Computed values

Crystal & Symmetry & Theory & Mass per unit volume [g/cm³] & Average nearest-neighbor distance [Å] & Unit-cell parameter a [Å] & Lattice constant c [Å] & Average Zr-site bond length (14 nearest neighbors) [Å] \\
\hline
Zr2NiAu & P4mm & DFT (r2SCAN) & 9.983 & 2.773 & 3.379 & 6.383 & 3.109 \\